With PBE+D3(BJ), we obtain for MoVS$_{4}$ in No. 59 a lattice constant a of 3.141 Å, a lattice constant b of 11.72 Å, a lattice constant c of 5.454 Å, a density of 4.550 g/cm³, a mean distance to the nearest neighbour of 2.350 Å and a mean spacing of the layers of 5.862 Å. Calculations on the (010) surface of SnSi3 in Fmm2 (9.6 Å film, hydrogen-capped) with DFT-PBEsol yield a calculated smallest direct gap of 0.868 eV. With PBE+D3(BJ), we obtain for Br substituting for S (Br$_\text{S}$) in bulk Janus 2H-MoSSe (1 out of 8) (remark: doubtful) a net spin moment of the cell of 0.107 μB and a largest spin moment on one atom of 0.029 μB. With DFT-PBEsol, we obtain for β-FeB(010) (film thickness 4.4 Å) a net magnetic moment of 0.73 μB per atom.